Within r²SCAN, NbO2 (niobium dioxide) (space group P6_3/mmc, no. 194) (remark: the magnetic order is undecided) is found to have a highest magnetic moment on any atom of 0.29 μB, a μ_0M of 0.00 T, an absolute spin polarisation at the Fermi level of 0.0 % and a ferromagnetic stabilization energy relative to the lowest competing magnetic order of -2.3 meV per magnetic atom.
EuGa3 (space group Pm-3m, no. 221) was studied in r²SCAN, where its ΔH_f equals -0.39 eV/atom.